Computed values

Formula, Symmetry, System, Method, Remark, Result
"heavily germanium-doped AlAs (F-43m, 1.4×10²¹ dopant atoms/cm³ on 6.25% of the arsenic sites)", -, "periodic charge-neutral doping, pristine r2SCAN lattice constants, SOC not included", DFT (r2SCAN), not checked against measurements, Fermi level below the valence band edge (undoped host with as many holes in jellium) 0.227 eV
dissociation of adsorbed CoCl2 into adsorbed CoCl and Cl on Co/Si-terminated CoSi(100) at a preadsorbed Si coverage of 13.7 nm⁻², -, in-plane cell area 1.17 nm², RPBE//rev-vdW-DF2, the saddle has no imaginary mode on a rigid slab; the top lies below the separated reactants or products, "energy of the transition state relative to the gas-phase reactant -2.41 eV; energy of the transition state less that on the clean surface, both relative to the gas -0.31 eV"
"elementary step SiH2Cl2* → SiHCl2* + H* on the F-precovered (5.1 per nm²) Si-terminated IrSi(011) surface, axes b < a < c", -, in-plane cell area 1.57 nm², RPBE//rev-vdW-DF2, any barrier to entering the layer is left out, energy of the transition state relative to the gas-phase reactant 0.47 eV
monoclinic zirconium dioxide, P2_1/c, "S at the O position, charge +3, spin 1/2, on the O site with 3 Zr at a mean 2.09 Å, about C1 symmetry, nucleus: O with 4 Zr at 2.07 to 2.30 Å, 2.61 Å from the atom with the most spin", r2SCAN on HSE06 geometries, this charge is never the stable one; in a test radical the isotropic part was over 25% off the all-electron value, isotropic ¹⁷O hyperfine coupling a -5.54 MHz; axial ¹⁷O hyperfine coupling b (A∥ = a + 2b) -2.89 MHz